First-principles data

DFT-PBEsol gives the (111) face of strontiofluorite (strontium difluoride) (16.6 Å film) a CBM depth below vacuum of 1.25 eV.

DFT-r2SCAN gives the (11$\bar{2}$0) face of rhombohedral Li$_{2}$Mg$_{4}$CoAu (R$\bar{3}$m) (11.3 Å film) a calculated VBM–CBM gap of 0.00 eV.